Computed values

* Mo0.75Fe0.25 (Im-3m, no. 229), random alloy: r²SCAN mean abs. μ_spin in Fe spheres 2.82 Bohr magnetons
* CaZr0.875V0.125O3 (Pnma, no. 62), random alloy: r2SCAN+U mean abs. μ_spin in V spheres 0.81 Bohr magnetons
* Cr0.375Zr0.625O2 (P21/c, no. 14), random alloy: r²SCAN mean abs. μ_spin in Cr spheres 1.71 Bohr magnetons
* Ru0.25Cr0.75O2 (P42/mnm, no. 136), random alloy: r2SCAN+U mean abs. μ_spin in Cr spheres 2.03 Bohr magnetons, mean abs. μ_spin in Ru spheres 1.05 Bohr magnetons, mean abs. μ_spin in O spheres 0.11 Bohr magnetons
* BaMg0.5Co0.5F4 (P1, no. 1), random alloy: r2SCAN+U mean abs. μ_spin in Co spheres 2.62 Bohr magnetons
* Cu3VPO8 (P-1), random alloy: r²SCAN mean abs. μ_spin in Cu spheres 0.68 Bohr magnetons, mean abs. μ_spin in O spheres 0.05 Bohr magnetons
* LuCr0.25V0.75O3 (Pnma, no. 62), random alloy: r2SCAN+U mean abs. μ_spin in V spheres 1.51 Bohr magnetons, mean abs. μ_spin in Cr spheres 2.43 Bohr magnetons
* Rh0.083Ga1.917Se3 (Cc, no. 9), random alloy: r²SCAN mean abs. μ_spin in Rh spheres 0.97 Bohr magnetons
* Pd1.5Fe0.5MnAl (I4/mmm, no. 139), random alloy: r²SCAN mean abs. μ_spin in Fe spheres 2.34 Bohr magnetons, mean abs. μ_spin in Mn spheres 3.88 Bohr magnetons
* MnGa0.75Ir0.25 (P4/mmm, no. 123), random alloy: r²SCAN mean abs. μ_spin in Mn spheres 3.64 Bohr magnetons
* SrRhIr (Fd-3m, no. 227), random alloy: r²SCAN mean abs. μ_spin in Rh spheres 0.32 Bohr magnetons, mean abs. μ_spin in Ir spheres 0.26 Bohr magnetons
* Co0.5Zn0.5TiO3 (R-3), random alloy: r2SCAN+U mean abs. μ_spin in Co spheres 2.59 Bohr magnetons
* Co1.5Mo0.5B (I4/mcm, no. 140), random alloy: r²SCAN mean abs. μ_spin in Co spheres 1.32 Bohr magnetons, mean abs. μ_spin in Mo spheres 0.12 Bohr magnetons
* Cr0.375Si0.625Se2 (P21/c, no. 14), random alloy: r2SCAN+rVV10 mean abs. μ_spin in Cr spheres 2.26 Bohr magnetons, mean abs. μ_spin in Se spheres 0.07 Bohr magnetons
* Sc0.267Mn0.733Ni (Pm-3m, no. 221), random alloy: r²SCAN mean abs. μ_spin in Mn spheres 3.78 Bohr magnetons, mean abs. μ_spin in Sc spheres 0.12 Bohr magnetons, mean abs. μ_spin in Ni spheres 0.80 Bohr magnetons
* Co0.5Rh1.5Si (Pnma), random alloy: r²SCAN mean abs. μ_spin in Rh spheres 0.09 Bohr magnetons, mean abs. μ_spin in Co spheres 1.44 Bohr magnetons